Calculated properties

We ran GGA-PBEsol on Ga₃NiLa₂ (Pmm2) and found that its polycrystalline longitudinal elastic wave velocity vl is 4.081 km/s, its polycrystalline shear wave velocity is 2.128 km/s and its θD^el is 254.5 K.

We ran r²SCAN on BiLa₃Sc₄O₁₂ (P1) and found that its polycrystalline longitudinal elastic wave velocity vl is 6.191 km/s, its polycrystalline shear wave velocity is 3.485 km/s and its θD^el is 485.5 K.

We ran DFT-LDA on PtV₆Si (Pm3̄) and found that its polycrystalline longitudinal elastic wave velocity vl is 6.674 km/s, its polycrystalline shear wave velocity is 3.569 km/s and its θD^el is 508.8 K.

We ran GGA-PBEsol on WHfTaC3 (Imm2) and found that its polycrystalline longitudinal elastic wave velocity vl is 6.502 km/s, its polycrystalline shear wave velocity is 3.853 km/s and its θD^el is 570.8 K.

When Ti3Rh (Fm-3m) is calculated with MACE-MPA-0 (machine-learned potential) (remark: not the ground state), the polycrystalline longitudinal elastic wave velocity vl is 5.311 km/s, the polycrystalline shear wave velocity is 1.887 km/s and the θD^el is 255.2 K.

When ZnPt₂Fe (P4/mmm) is calculated with GGA-PBEsol, the polycrystalline longitudinal elastic wave velocity vl is 4.666 km/s, the polycrystalline shear wave velocity is 2.416 km/s and the θD^el is 336.4 K.

When RuCuP (F-43m) is calculated with PET-OMAD-S (machine-learned potential), the polycrystalline longitudinal elastic wave velocity vl is 5.922 km/s, the polycrystalline shear wave velocity is 2.830 km/s and the θD^el is 401.4 K.

When B20 cobalt monosilicide is calculated with r²SCAN, the polycrystalline longitudinal elastic wave velocity vl is 7.868 km/s, the polycrystalline shear wave velocity is 4.404 km/s and the θD^el is 665.9 K. Experimentally, it has a Debye temperature of 625 K (B20, from elastic constants).